## Cs1 Ge3 Rh4 in #166
r²SCAN+rVV10 results
theoretical E_gap: 0.00 eV

## Ni5 O15 Ta4 in #148
r2SCAN results
V/N: 11.0 Å³ per atom

## B3 O8 Tc1 in #19
r²SCAN+rVV10 results
V/N: 14.2 Å³ per atom

## Fe2 O5 Y1 in #36
r²SCAN+U results
site magnetic moment (max.): 3.88 μB
μ_0M: 0.00 T
E(lowest non-FM order) − E(FM): -53 meV per magnetic atom

## (1 7 0)-oriented Al1 Na1 Pt2 surface in #63
r²SCAN+rVV10 results
work function φ: 3.80 eV

## Cs1 Mo1 O7 Tc1 in #36
r²SCAN+U+rVV10 results
density: 4.72 g cm⁻³
energy above the lowest-energy combination of other phases: 27 meV/atom

## Cd2 Hg1 Se1 Te2 in #36
r²SCAN+rVV10 results
density: 6.45 g cm⁻³
energy above the lowest-energy combination of other phases: 35 meV/atom
E_coh: 2.27 eV atom⁻¹

## Ag6 Au1 Bi5 Cl36 Cs12 in #12
HSE06 results
theoretical E_gap: 1.28 eV

## (1 0 0)-oriented Ca3 Ge5 Lu2 surface in #62
r2SCAN results
γ_surf: 1.05 J/m²

## Al1 As2 Tl1 in #115
r²SCAN+rVV10 results
bulk modulus: 62 GPa

## Al3 Cr1 Zr2 in #166
r2SCAN results
bulk modulus: 115 GPa

## (0 0 1)-oriented Ac1 As2 Ni2 surface in #62, non-spin-polarized
r2SCAN results
γ_surf: 1.14 J/m²

## Cu2 S4 Si1 Zn1 in #11
HSE06 results
theoretical E_gap: 2.51 eV
measured: Cu2 S4 Si1 Zn1 (orthorhombic, wurtzite-derived, Pmn21): band gap 3.25 eV

## F5 Ga1 Hg1 in #15
a fit to the RPA's screening (on r²SCAN's bands) results
screening parameter μ: 1.40 Å⁻¹

## (11-20)-oriented Al2 Pd1 Rh1 surface in #166
r2SCAN results
γ_surf: 1.48 J/m²

## Cu5AuGe5BO18 in P1
r²SCANh results
theoretical minimum direct band gap: 2.66 eV
density: 4.01 g cm⁻³
energy above the lowest-energy combination of other phases: 66 meV/atom

## (0 0 1)-oriented Cs1 N4 Ni20 surface in #123
RPBE results
RPBE adsorption energy of H: -0.02 eV

## KBa3Sr2Mn6O18 in P63/mcm
r2SCAN results
V/N: 12.2 Å³ per atom

## Cu1 Na1 O2 in #12
r²SCAN+U results
modulus of rigidity: 38 GPa
E: 97 GPa

## Au1 Bi1 O2 in #11
HSE06 with spin-orbit coupling results
theoretical E_gap: 1.59 eV

## B2 Cs1 In1 N2 in #187
r²SCAN+rVV10 results
ΔH_f: -0.96 eV atom⁻¹

## (0 1 0)-oriented O4 S1 Sr1 surface in #63
r2SCAN results
γ_surf: 0.44 J/m²

## Sc1 Te3 in #164
r²SCAN+D4 results
bulk modulus: 30 GPa

## B3 Ir1 W3 in #63
r²SCAN, with the LDA for the positron results
lifetime of delocalized positrons in the perfect lattice: 95 ps

## Ni4Zn3Te in P4/nmm
r2SCAN results
remark: the magnetic order is undecided
magnetic moment: 0.00 μB/atom

## Al1 B6 Gd1 Na1 O18 Sr4 Y1 in #1
HSE06 results
theoretical E_gap: 6.72 eV

## Al4PS2Br5 in Cmc21
r²SCAN+rVV10 results
V/N: 27.1 Å³ per atom

## CdCO2I2 in P-1
r²SCAN+rVV10 results
bulk modulus: 14 GPa

## Sc2 Se3 in #166
HSE06 results
theoretical E_gap: 2.02 eV
measured: Sc2 Se3 (Fddd): band gap 2.13 eV

## Co2ZnSb in P-3m1
r2SCAN results
modulus of rigidity: 17 GPa
E: 45 GPa

## (10-13)-oriented Mo3 Re2 W3 Zr4 surface in #187
r2SCAN results
γ_surf: 2.93 J/m²

## In2 N2 Zr3 in #164
r2SCAN results
ΔH_f: -1.23 eV atom⁻¹